Calculated properties

1. SrAgZn$_{2}$In (No. 44), (100)-oriented surface, 6.5 Å thick film: PBEsol surface energy 0.83 J/m2
2. Rb$_{2}$CdF$_{4}$ (No. 139), (001)-oriented surface, 20.7 Å thick film: PET-MAD-S 1.6 (machine-learned potential) surface energy 0.26 J/m2
3. Y$_{2}$PTe (No. 194), (11-20)-oriented surface, 10.1 Å thick film: PET-OMat-S (machine-learned potential) surface energy 1.07 J/m2
4. ordered MgSe$_{0.25}$Te$_{0.75}$ (No. 160), (11-20)-oriented surface, 6.7 Å thick film: PBEsol surface energy 0.40 J/m2
5. BaSrMgIn (No. 216), (110)-oriented surface, 11.7 Å thick film: vdW-DF (remark: doubtful: it includes the strain energy of another functional's geometry) surface energy 0.67 J/m2
6. SrCa2Mg2Ga2 (R-3m), (11-20) surface, 12.1 Å film: BEEF-vdW (remark: doubtful: it includes the strain energy of another functional's geometry) surface energy 0.74 J/m2
7. In$_{2}$Te (No. 164), (0001)-oriented surface, 11.0 Å thick film: HSE06 (remark: doubtful: it includes the strain energy of another functional's geometry) surface energy 0.24 J/m2
8. La2CoAlO6 (R-3), (11-20) surface, 10.7 Å film: PBEsol surface energy 1.46 J/m2
9. Au8Sn (I4/mmm), (100) surface, 8.8 Å film: HSE06 (remark: doubtful: it includes the strain energy of another functional's geometry) surface energy 0.88 J/m2
10. Sr3GeO (Pnma), (001) surface, 7.1 Å film: r2SCAN (remark: doubtful: the cell's symmetry or starting geometry may have kept it from a lower structure) surface energy 0.60 J/m2
11. TaMn (Pm-3m), (110) surface, 12.8 Å film: LDA (remark: doubtful: it includes the strain energy of another functional's geometry) surface energy 3.31 J/m2
12. Cr$_{5}$Mn (No. 12), (110)-oriented surface, 10.6 Å thick film: r2SCAN (remark: doubtful: it includes the strain energy of another functional's geometry) surface energy 3.70 J/m2
13. ordered In$_{0.8}$Ga$_{0.2}$Te (No. 71), (010)-oriented surface, 12.3 Å thick film: HSE12s (remark: doubtful: it includes the strain energy of another functional's geometry) surface energy 0.15 J/m2
14. BaMgSi (No. 62), (010)-oriented surface, 7.1 Å thick film: LDA (remark: doubtful: it includes the strain energy of another functional's geometry) surface energy 0.89 J/m2
15. BaPtGa3 (I4mm), (100) surface, 11.2 Å film: optB88-vdW (remark: doubtful: it includes the strain energy of another functional's geometry) surface energy 0.89 J/m2
16. Nb2W5 (R-3m), (0001) surface, 6.4 Å film: optB88-vdW (remark: doubtful: it includes the strain energy of another functional's geometry) surface energy 3.65 J/m2
17. TlNbOF$_{4}$ (No. 5), (100)-oriented surface, 4.6 Å thick film: HISS (remark: doubtful: it includes the strain energy of another functional's geometry) surface energy 0.14 J/m2
18. VPt$_{8}$ (No. 139), (110)-oriented surface, 11.7 Å thick film: MEAM (force field) surface energy 2.39 J/m2
19. yttrium hexaboride (No. 221), (110)-oriented surface, 8.6 Å thick film: LDA (remark: doubtful: it includes the strain energy of another functional's geometry) surface energy 3.14 J/m2
20. ScAl$_{2}$ (No. 194), (10-10)-oriented surface, 4.6 Å thick film: PET-MAD-S 1.6 (machine-learned potential) surface energy 1.39 J/m2
21. Pd$_{2}$Zn$_{3}$Al$_{2}$ (No. 12), (001)-oriented surface, 12.6 Å thick film: vdW-DF-cx surface energy 1.96 J/m2
22. Ta5Pt (C2/m), (100) surface, 19.3 Å film: r2SCAN+SOC (remark: doubtful: it includes the strain energy of another functional's geometry) surface energy 3.62 J/m2
23. Mg$_{2}$Zn$_{3}$S$_{2}$Te$_{3}$ (No. 160), (11-20)-oriented surface, 4.2 Å thick film: HSE06 surface energy 0.22 J/m2
24. Ni$_{5}$Al (No. 189), (10-10)-oriented surface, 11.2 Å thick film: PBEsol surface energy 2.80 J/m2